crystal & symmetry & system & method & μ(m*$_{DOS}$/m$_{0}$)^(3/2) for electrons [cm2/V·s] & momentum relaxation time τ$_{m}$ of electrons [fs] & magnitude of the Seebeck coefficient at an electron concentration of 10¹⁸ cm⁻³ in that model [μV K⁻¹] & electron density-of-states effective mass (HSE06) [m_0] \\
\hline
NaB3C & Pnma & carriers: electrons & PBEsol, with HSE06's band energies & 290 & 27 & 550 & 2.40 \\